Simulation summary

- V₂Sn (101) in I4/mmm, film thickness 15.2 Å: HSE theoretical E_g 0.0 eV